Calculated properties

B$_{2}$AsS (P$\bar{3}$m1) | DFT-HSE06 | calculated least direct gap: 1.75 eV
sodium ruthenium bromide NaRuBr$_{3}$ (R$\bar{3}$) | DFT-HSE06 | calculated least direct gap: 2.87 eV